DFT results

r2SCAN+rVV10 gives SrPa2S6 (P-31m) a mh (∥ ab) of 3.2 m0 and an effective hole mass along the crystallographic c axis of 1.1 m0. r2SCAN+U predicts that Na2Ca2NpO6 (C2/m) has an E_f of -2.85 eV atom⁻¹. r2SCAN predicts that PrMg3 (Fm-3m) has a modulus of rigidity (G) of 29.7 GPa, a tensile modulus of 71.4 GPa, a Poisson ratio (ν) of 0.20, a mass density of 3.46 g/cc, an incompressibility K of 40.1 GPa and a universal anisotropy index (5G_V/GR + KV/KR − 6) of 0.91. When it is measured, the density is 3.485 g/cm³ (Fe3Al type, single crystal). r2SCAN+rVV10 predicts that C15H18O7 (P21) has a DOS effective mass md* of the conduction band of 13 m0, a NC (300 K) of 1.2e+21 per cm³, an energy separation to the next conduction band of 0.00 eV, a hole eff. mass of 49 m0, a density of states effective mass of holes of 22 m0 and a VB effective density of states at room temperature of 2.6e+21 per cm³. r2SCAN+SOC gives Ca2LaNbO6 (R3) a r2SCAN band gap with spin-orbit coupling of 4.18 eV. r2SCAN gives Mg3IrAg2In3 (P-62m) an E_f of -0.22 eV atom⁻¹. r2SCAN predicts that Nb2Cr3Si (R-3m) has a N_4d(EF) of Nb in states/(eV·Nb atom) of 0.46, a N_3d(EF) of Cr in states/(eV·Cr atom) of 0.47 and a N_3p(EF) of Si in states/(eV·Si atom) of 0.13. r2SCAN gives Zr6VSb2 (P-62m) a d ln M/d ln V of 7.11 and an incompressibility K of 101 GPa.